DFT results

bare TiN(100), surface Ti atom (bonded to 5 N, and to C of the adsorbate; 0.1 Å below the adsorbate-free surface's top heavy atom) beside intact adsorbed GaEt3, coverage 0.86 per nm² by RPBE ΔSCF on r2SCAN+rVV10 geometries (remark: its lab check passed, but had no case like this) → ΔBE(Ti 2p3/2) vs. the substrate peak 0.05 eV
pristine C54 TiSi<sub>2</sub>(001), surface Ti atom (bonded to 7 Si, and to Cl of the adsorbate; 0.1 Å above the adsorbate-free surface's top heavy atom) beside reacted AlMe2Cl (inserted into a surface bond), coverage 0.64 per nm² by r2SCAN ΔSCF on r2SCAN+rVV10 geometries (remark: its lab check passed, but had no case like this; the thin slab distorts; the surface is metastable, as it has a lower form; other products may be lower) → ΔBE(Ti 2p3/2) vs. the substrate peak 0.69 eV, initial-state contribution to the substrate-referenced titanium 2p3/2 binding-energy shift 1.04 eV, Ti 2p3/2 XPS shift due to final-state effects, measured from the substrate's own peak -0.35 eV